crystal	method	remark	Allen-Feldman thermal conductivity at 300 K [W/(m K)]	thermal diffusivity at 300 K [mm²/s]
a-Si30N20H50 (ρ = 1.970 g/cm³)	r2SCAN+rVV10	a learned potential made the glass; this method failed its lab check; its conductivities tend to be low	0.593	0.316
amorphous 53ZnO-30SnO2-17SiO2 (mol%)	r2SCAN+rVV10	a learned potential made the glass; this method failed its lab check; its conductivities tend to be low	0.732	0.290
a-Ge35Sb32Te33	r2SCAN+rVV10	a learned potential made the glass; this method failed its lab check; its conductivities tend to be low	0.165	0.127
amorphous 75.2Al2O3-15.2La2O3-9.5TiO2 (mol%)	r2SCAN+rVV10	a learned potential made the glass; this method failed its lab check; its conductivities tend to be low	1.15	0.480
amorphous 83.7HfO2-16.3Al2O3 (mol%)	r2SCAN+rVV10	a learned potential made the glass; this method failed its lab check; its conductivities tend to be low	0.857	0.334
amorphous 63HfO2-21.2Al2O3-15.8TiO2 (mol%)	r2SCAN+rVV10	a learned potential made the glass; this method failed its lab check; its conductivities tend to be low	0.927	0.358
a-Hf0.36Al0.35Zr0.29O0.951N0.583	r2SCAN+rVV10	a learned potential made the glass; this method failed its lab check; its conductivities tend to be low	0.859	0.354
amorphous Si50La21Ti19Al10 oxide	r2SCAN+rVV10	a learned potential made the glass; this method failed its lab check; its conductivities tend to be low	0.747	0.370